{"formula": "tetragonal Ti₄AuIn₃", "sg": "#123", "case": "(110) surface plane, 10.4 Å thick film", "xc": "r2SCAN+SOC", "work function Φ [eV]": 4.17}
{"formula": "orthorhombic CaMgSb₂", "sg": "#59", "case": "(100) surface plane, 10.9 Å thick film", "xc": "vdW-DF-cx", "work function Φ [eV]": 3.82}
{"formula": "trigonal MgScIr₂Ga₂", "sg": "#164", "case": "(11-20) surface plane, 4.3 Å thick film", "xc": "HSE12", "remark": "doubtful", "work function Φ [eV]": 4.10}
{"formula": "tetragonal Ti₄MoIr₃", "sg": "#139", "case": "(100) surface plane, 4.4 Å thick film", "xc": "DFT (LDA)", "work function Φ [eV]": 4.10}